Computed values

hexagonal V5Si3B (space group P63/mcm, no. 193) was studied in r²SCAN, where its E_form equals -0.68 eV per atom.